First-principles data

crystal, method, remark, result
amorphous Ti85Ba10Zr5 oxide, r²SCAN+rVV10, a learned potential made the glass, volumetric mass density 4.25 g cm⁻³
amorphous 66.8SiO2-33.2Li2O (mol%), r²SCAN+rVV10, a learned potential made the glass, volumetric mass density 2.34 g cm⁻³
a-Hf0.77Al0.15Zr0.08O1.353N0.382, r²SCAN+rVV10, a learned potential made the glass, volumetric mass density 8.71 g cm⁻³
a-Sb37Te55Se8, r²SCAN+rVV10, a learned potential made the glass, mass per unit volume 5.818 g cm⁻³; modulus of elasticity 20.937 GPa; mean coordination number (MCN) 2.707; average bond length d_avg 2.880 angstrom; energy of formation ΔEf -0.019 eV/atom
amorphous Ge32Te35S33, r²SCAN+rVV10, a learned potential made the glass, volumetric mass density 4.29 g cm⁻³
amorphous 78.8SiO2·21.2Na2O, r²SCAN+rVV10, a learned potential made the glass, volumetric mass density 2.34 g cm⁻³
amorphous In58Sn42 oxide, r²SCAN+rVV10, a learned potential made the glass, mass per unit volume 6.770 g cm⁻³; modulus of elasticity 116.385 GPa; average cation coordination 5.767; average bond length d_avg 2.120 angstrom; energy of formation ΔEf -1.769 eV/atom
a-Ge44As24Se32, r²SCAN+rVV10, a learned potential made the glass, volumetric mass density 4.85 g cm⁻³
amorphous Hf61Al22Sc9Y8 oxynitride with 9% N, r²SCAN+rVV10, a learned potential made the glass, mass per unit volume 7.706 g cm⁻³; modulus of elasticity 155.777 GPa; average cation coordination 5.936; average bond length d_avg 2.090 angstrom; energy of formation ΔEf -3.445 eV/atom
a-Ge5As27Se68, r²SCAN+rVV10, a learned potential made the glass, mass per unit volume 4.314 g cm⁻³; modulus of elasticity 14.073 GPa; mean coordination number (MCN) 2.373; average bond length d_avg 2.408 angstrom; energy of formation ΔEf -0.042 eV/atom
amorphous Co45Y18Fe10B27 alloy, r2SCAN meta-GGA, a learned potential made the glass, volumetric mass density 6.70 g cm⁻³
a-As21Sb29Te18Se32, r²SCAN+rVV10, a learned potential made the glass, mass per unit volume 5.341 g cm⁻³; modulus of elasticity 20.295 GPa; mean coordination number (MCN) 2.627; average bond length d_avg 2.669 angstrom; energy of formation ΔEf -0.047 eV/atom
amorphous La64Mg29Si7 oxide, r²SCAN+rVV10, a learned potential made the glass, volumetric mass density 5.47 g cm⁻³
amorphous 71.9SiO2·12.4B2O3·15.7ZrO2, r²SCAN+rVV10, a learned potential made the glass, mass per unit volume 2.617 g cm⁻³; modulus of elasticity 61.111 GPa; average cation coordination 3.977; average bond length d_avg 1.651 angstrom; energy of formation ΔEf -2.957 eV/atom
amorphous 82.4SiO2·14.1Ta2O5·3.5Sc2O3, a learned potential, -, density (d) 3.413 g cm⁻³; atom density 64.005 atoms/nm³; mean coordination of the cations 4.331
a-La18.18Hf18.18O63.64, r²SCAN+rVV10, a learned potential made the glass, density ρ 7.65 g cm⁻³
a-Ga29Se55S16, r²SCAN+rVV10, a learned potential made the glass, mass per unit volume 4.265 g cm⁻³; modulus of elasticity 25.414 GPa; mean coordination number (MCN) 2.823; average bond length d_avg 2.381 angstrom; energy of formation ΔEf -0.409 eV/atom
a-Si0.82Y0.13Sc0.05O0.995N0.61, a learned potential, -, density (d) 3.053 g cm⁻³; atom density 78.128 atoms/nm³; mean coordination of the cations 4.388
a-Ge20Si12As5Se63, r²SCAN+rVV10, a learned potential made the glass, mass per unit volume 3.938 g cm⁻³; modulus of elasticity 16.289 GPa; mean coordination number (MCN) 2.667; average bond length d_avg 2.359 angstrom; energy of formation ΔEf -0.257 eV/atom
amorphous Co71Hf14B15 alloy, r2SCAN meta-GGA, a learned potential made the glass, volumetric mass density 9.98 g cm⁻³
amorphous 45MgO·31HfO2·24ZrO2, r²SCAN+rVV10, a learned potential made the glass, volumetric mass density 6.09 g cm⁻³
a-As45Se35S20, r²SCAN+rVV10, a learned potential made the glass, volumetric mass density 4.02 g cm⁻³
a-Ge34As10Te26Se30, r²SCAN+rVV10, a learned potential made the glass, volumetric mass density 4.88 g cm⁻³
amorphous La31Ge27Ti27Ta15 oxide, r²SCAN+rVV10, a learned potential made the glass, mass per unit volume 5.616 g cm⁻³; modulus of elasticity 92.109 GPa; average cation coordination 5.922; average bond length d_avg 2.151 angstrom; energy of formation ΔEf -3.022 eV/atom
a-Si0.84Al0.1Sc0.06O1.672N0.165, a learned potential, -, density (d) 2.418 g cm⁻³; atom density 71.174 atoms/nm³; mean coordination of the cations 4.080
a-Si0.91Al0.09O1.06N0.596, a learned potential, -, density (d) 2.613 g cm⁻³; atom density 78.420 atoms/nm³; mean coordination of the cations 3.997
amorphous 45.8Al2O3·47.3HfO2·6.9Ta2O5, r²SCAN+rVV10, a learned potential made the glass, volumetric mass density 6.06 g cm⁻³
amorphous Sb18Si7Te70Se5, r²SCAN+rVV10, a learned potential made the glass, mass per unit volume 5.497 g cm⁻³; modulus of elasticity 19.098 GPa; mean coordination number (MCN) 2.477; average bond length d_avg 2.780 angstrom; energy of formation ΔEf 0.019 eV/atom
a-Sb40Te26Se34, r²SCAN+rVV10, a learned potential made the glass, mass per unit volume 5.494 g cm⁻³; modulus of elasticity 18.919 GPa; mean coordination number (MCN) 2.612; average bond length d_avg 2.756 angstrom; energy of formation ΔEf -0.110 eV/atom
a-Sn7Sb55Se38, r²SCAN+rVV10, a learned potential made the glass, mass per unit volume 5.739 g cm⁻³; modulus of elasticity 26.603 GPa; mean coordination number (MCN) 2.880; average bond length d_avg 2.782 angstrom; energy of formation ΔEf -0.082 eV/atom
a-Si0.93Ti0.07O1.381N0.413, a learned potential, -, density (d) 2.503 g cm⁻³; atom density 73.441 atoms/nm³; mean coordination of the cations 4.031
a-Sn14Sb46Te21S19, r²SCAN+rVV10, a learned potential made the glass, mass per unit volume 5.628 g cm⁻³; modulus of elasticity 25.972 GPa; mean coordination number (MCN) 2.883; average bond length d_avg 2.816 angstrom; energy of formation ΔEf -0.073 eV/atom